Calculated properties

crystal & symmetry & system & theory & result \\
\hline
W2VSi2C5 & P3m1 & - & r2SCAN & N(E) within ~0.2 eV of E$_{F}$ 0.309 states/eV per atom \\
GeSi3 & R-3 & -0.5% biaxial strain in the (0001) plane & GFN1-xTB (tight binding) & N(E) within ~0.2 eV of E$_{F}$ 0.145 states/eV per atom; energy difference ΔE with respect to the unstrained lattice 0.459 meV atom⁻¹; avg. in-plane stress (+ = tension) -0.668 GPa \\